First-principles data

We ran r²SCAN on rhombohedral IrCoRu$_{2}$Si$_{8}$ (space group R$\bar{3}$m) and found that its DOS within ~0.4 eV of E$_{F}$ is 0.410 states/eV per atom.